PBEsol predicts that Al₃GaIn₂Sb₆ (#157) has a mh* (harmonic average over directions) of 0.095 m_0, a polycrystalline shear modulus in the Voigt-Reuss-Hill approximation of 25.74 GPa, an isotropic Young's modulus in the Voigt–Reuss–Hill (VRH) scheme of 65.82 GPa, a C11 of 87.69 GPa and a C12 of 34.65 GPa. rVV10 predicts that C2MgN2S2 (P21/c) (remark: doubtful) has a mh* (harmonic average over directions) of 2.251 m_0. rVV10 gives HfSe2I2 (C2/m) a mh* (harmonic average over directions) of 1.204 m_0, a polycrystalline shear modulus in the Voigt-Reuss-Hill approximation of 11.09 GPa, an isotropic Young's modulus in the Voigt–Reuss–Hill (VRH) scheme of 28.36 GPa and a Poisson's ratio from the Hill-averaged bulk and shear moduli of 0.279. MVS predicts that CsAcO2 (P63/mmc) (remark: doubtful) has a mh* (harmonic average over directions) of 2.236 m_0.